Within r2SCAN meta-GGA, tetragonal intermetallic NbPt$_{5}$Zn$_{2}$ (I4/mmm) is found to have a volume per atom of 15.0 Å³ per atom.
Within r2SCAN meta-GGA, trigonal cesium lithium cadmium fluoride CsLiCdF$_{6}$ (P-31c) is found to have a volume per atom of 18.1 Å³ per atom.